Computed values

We ran GGA-PBEsol on HfW2MoN4 [P-3m1] (-1.2% biaxial strain in the (11-20) plane) and found that its volume is 10.1 Å³ per atom.
When MgCdZn6O8 [Cm] (-0.5% biaxial strain in the (001) plane) is calculated with LDA, the mean electron effective mass is 0.16 electron masses.
When ZrHfSrPbO6 [F-43m] is calculated with HSE06@PBE, the computed band gap is 4.60 eV.
We ran LDA on ScZnAlO4 [R3m] (+0.75% biaxial strain in the (0001) plane) and found that its mean electron effective mass is 0.42 electron masses.